At the rev-vdW-DF2 level, the (10-10) facet of V2GaC MAX phase (d_slab = 5.0 Å) shows a work function φ of 4.58 eV. At the PET-OMAD-S (machine-learned potential) level, Sr4Pd2Au in R-3m shows a mean atomic volume of 29.0 Å³ per atom. According to r2SCAN+rVV10, the (001) facet of LiRuO3 in P21/m (d_slab = 14.2 Å) has a surface formation energy of 1.09 J m-2. At the r2SCAN+SOC level, Bi incorporated on the Si sublattice in WSi in P4/nmm (1/16 substitution) shows a substitution energy of 4.42 eV.